DFT results

TaNb2WC4 (11-20) surface in R3m, 4.7 Å film by r2SCAN+SOC (remark: doubtful: it includes the strain energy of another functional's geometry) → surface energy 3.15 J/m²
Ru2O5 (100) surface in C2/m, 7.7 Å film by r2SCAN+SOC → surface energy 0.80 J/m²
MgNi2In (10-10) surface in P63/mmc, 11.1 Å film by PET-OMat-S (machine-learned potential) → surface energy 1.52 J/m²
RhCu4Zn5 (101) surface in P4/mmm, 8.7 Å film by r²SCAN → surface energy 1.73 J/m²
Ti4FePd3 (110) surface in P4/mmm, 6.0 Å film by PET-OMat-S (machine-learned potential) → surface energy 1.71 J/m²
In2PAs in Pmn21, (100) surface, 10.6 Å film by rev-vdW-DF2 (remark: doubtful: it includes the strain energy of another functional's geometry) → surface energy 0.68 J/m²
NbVB (001) surface in I4/mmm, 13.0 Å film by r²SCAN → surface energy 3.16 J/m²
Sc5HfZn6 (010) surface in Cmmm, 20.9 Å film by WC (remark: doubtful: it includes the strain energy of another functional's geometry) → surface energy 1.71 J/m²
ScSbO4 (001) surface in P21/c, 13.2 Å film by LDA (remark: doubtful: it includes the strain energy of another functional's geometry) → surface energy 1.66 J/m²
CoCu2Al8 (001) surface in C2/m, 14.9 Å film by GGA-PBEsol → surface energy 1.25 J/m²
Ca3Pt2In3 in P-62m, (10-10) surface, 19.1 Å film by HSE (remark: doubtful: it includes the strain energy of another functional's geometry) → surface energy 0.86 J/m²
wurtzite MnTe in P63mc, (11-20) surface, 4.4 Å film by GGA-PBEsol (remark: not the ground state) → surface energy 0.34 J/m²
Sc4Bi2O in I4/mmm, (100) surface, 6.4 Å film by HSE (remark: doubtful: it includes the strain energy of another functional's geometry) → surface energy 0.95 J/m²
MgSn2Sb2 (010) surface in Cmc21, 8.6 Å film by GGA-PBEsol → surface energy 0.37 J/m²
Ru2Ir2CuAl3 (11-20) surface in R-3m, 4.2 Å film by GGA-PBEsol → surface energy 2.52 J/m²
Ca3Mg2In2 (100) surface in Immm, 9.3 Å film by GGA-PBEsol → surface energy 0.66 J/m²